Computed values

compound & symmetry & system & theory & result \\
\hline
tetragonal Al4Fe3 & I4/mmm & - & hybrid DFT (HSE06) & mean atomic volume 13.6 Å3/atom \\
orthorhombic Al2YLaO6 & Imm2 & uniaxially strained by -1.6% along [100] & DFT (r2SCAN) & average electron effective mass 0.77 m_0 \\